First-principles data

compound, symmetry, method, calculated band gap [eV]
monoclinic BeP2O6 (beryllium metaphosphate), C2/m, DD-r2SCANH, 11.63
tetragonal CsGaCl4 (cesium tetrachlorogallate), I-42m, DFT-PBE, 4.61
triclinic RbHgI3, P-1, DFT-r2SCAN, 2.67
MnOF, P41212, DFT-HSE06, 2.62
LuOCl, R-3m, rev-vdW-DF2, 4.42
Li3Ni2In3O8, F222, r2SCAN+U, 2.25
cubic U4Ru7Sb6, Im-3m, DFT-PBE, 0.00
monoclinic Ac4BiO4Br, C2/m, DFT-HSE06, 0.54
hexagonal CsYTe2, P63/mmc, DD-r2SCANH with spin-orbit coupling, 2.19
tetragonal Ca2NiO2Br2, I4/mmm, r2SCAN+rVV10, 1.14
monoclinic Cd2UO5, C2/c, DFT-HSE06, 3.91
tetragonal LuAcO3, I4/mcm, DFT-HSE06, 4.55
cubic NaBa3AgTe3, Pm-3m, DFT-r2SCAN, 1.14
Sn2BrF3, Cmcm, DFT-HSE06, 3.32
Rb2HgF4, I4/mmm, HSEsol, 3.54
tetragonal AgIn3As2S2, P-4m2, DFT-HSE06, 0.64
monoclinic RbBiW2O8, C2/c, r2SCANh, 3.86
monoclinic PdMoO4, C2/c, DFT-r2SCAN, 0.86
monoclinic Zn2MoPN5, Cc, DFT-r2SCAN, 1.92
hexagonal MoTeSe, P-6m2, HSE06 with spin-orbit coupling, 0.60
orthorhombic CaPbFe2O5, Amm2, DFT-r2SCAN, 1.44
tetragonal CsBa2Cr2F11, I4/mmm, DFT-r2SCAN, 3.58
orthorhombic HgBeF4, Fddd, DFT-HSE06, 5.16
Rb2CuSbCl6, Fm-3m, DFT-HSE06, 1.63